According to DFT-HSE06, C_N-C_N in h-boron nitride (at the measured lattice, charge +1, spin 1/2, about C2v symmetry, nucleus: B with 2 N at 1.42 to 1.43 Å and 1 C at 1.52 Å, 1.52 Å from the atom with the most spin, mean of 2 alike) (remark: in a test radical the isotropic part was over 25% off the all-electron value) has a smallest-magnitude ¹¹B A-tensor principal component of -6.98 MHz, a principal ¹¹B hyperfine coupling constant with the second-largest absolute value of -7.20 MHz, a largest-magnitude principal value of the ¹¹B hyperfine tensor of -9.97 MHz and a core contribution to A_iso(¹¹B) of -0.29 MHz.